- BN in F-43m, interstitial Mg at the perfect screw dislocation, Burgers vector 1/2⟨110⟩, line along ⟨110⟩, lowest core structure found, one defect per 10.2 Å of line: r²SCAN (remark: this method missed its lab check in Si) defect–dislocation binding energy at EF = EV + 1.66 eV, positive for attraction 6.39 eV, defect–dislocation binding energy at EF = EV + 3.68 eV, positive for attraction 8.47 eV
- W in #229, Cr substituting for W at a ⟨100⟩ edge dislocation, b = ⟨100⟩, line direction ⟨011⟩, slip plane (011), defect spacing of 8.9 Å along the line: GGA-PBEsol (remark: the same calculation in r2SCAN missed its lab check) dislocation binding energy Eb (Eb > 0 means attraction) 1.43 eV
- ZnO in #186, Cu replacing Zn at a screw-type threading dislocation with a c-type Burgers vector, pure screw, b = [0001] along its own line, minimum-energy core found, single defect in a cell 10.4 Å long along the line: dielectric-dependent r2SCAN hybrid on r2SCAN geometries (remark: the same calculation in r2SCAN missed its lab check in Si) segregation energy to the dislocation for charge state 0, sign chosen so that positive means attraction 1.19 eV
- AlSb in #216, Cu_Al at the Sb core of the 30° Shockley partial dislocation, Burgers vector 1/6⟨112⟩, line along ⟨110⟩, glide plane (111), core structure: glide set, with its core atoms paired along the line, one defect per 17.5 Å of line: HSE06 on r2SCAN geometries (remark: the same calculation in r2SCAN missed its lab check in Si; includes the potential of a charged line, which depends on the cell) segregation energy to the dislocation for charge state -2, sign chosen so that positive means attraction 0.62 eV, segregation energy to the dislocation for charge state -1, sign chosen so that positive means attraction 0.79 eV
- Au in #225, substitutional Zn on the Au site at the 1/2⟨110⟩ 60° dislocation, dislocation with b = 1/2⟨110⟩ lying along ⟨110⟩ in the (111) slip plane, defect–image distance 8.7 Å along the line: r2SCAN on PBEsol geometries (remark: this method missed its lab check in other metals) dislocation binding energy Eb (Eb > 0 means attraction) 0.09 eV
- Ta in #229, Mn substituting for Ta at a ⟨100⟩ edge dislocation, b = ⟨100⟩, line direction ⟨011⟩, slip plane (011), defect spacing of 9.3 Å along the line: r2SCAN on PBEsol geometries (remark: this method missed its lab check) dislocation binding energy Eb (Eb > 0 means attraction) 1.47 eV
- Ge in #227, S_Ge at the 30° Shockley partial, Burgers vector 1/6⟨112⟩, line along ⟨110⟩, glide plane (111), core structure: glide set, with its core atoms paired along the line, one defect per 16.1 Å of line: r²SCAN (remark: this method missed its lab check in Si) defect–dislocation binding energy at EF = EV + 0.09 eV, positive for attraction 1.08 eV, defect–dislocation binding energy at EF = EV + 0.23 eV, positive for attraction 1.22 eV
- SiC in #216, Si-site Be at the Si core of the 90° Lomer dislocation, Burgers vector 1/2⟨110⟩, line along ⟨110⟩, glide plane (001), core structure: 5/7 ring, one defect per 12.3 Å of line: r²SCAN (remark: this method missed its lab check in Si; may be much too strong, as the cell's other dislocations add to the shear; the crystal between the cell's cores is strongly sheared) defect–dislocation binding energy at EF = EV + 0.34 eV, positive for attraction 1.88 eV, defect–dislocation binding energy at EF = EV + 1.66 eV, positive for attraction 0.82 eV